Compound	Space group	Case	Theory	Remark	Density of states within about 0.4 eV of the Fermi energy [states/eV per atom]	Spin polarisation in the vicinity of the Fermi level [%]	net magnetic moment of the simulation cell (spin only) [Bohr magnetons]
Pt-Pd-Ni compound PtPd2Ni5	Pmm2	neutral V_Ni defect (site 4 of 5), 32-atom cell	r2SCAN+rVV10	doubtful: the cells may be in different spin or electronic states, so their differences needn't come from the stated change	1.066	-68.80	20.2